DFT results

When cubic OsHf (space group No. 221) is calculated with DFT (r2SCAN), the phonon-limited resistivity at 300 K along the best direction is 4.02 μΩ cm, the ratio of the highest to the lowest resistivity by direction is 1.00, the phonon-limited resistivity at 77 K by Ziman's formula in r2SCAN is 0.60 μΩ cm, the rise of the phonon-limited resistivity with temperature at 300 K in r2SCAN is 0.363 % per K, the Drude lifetime of the electrons at 300 K in r2SCAN is 76.3 fs and the plasma energy in r2SCAN is 4.00 eV.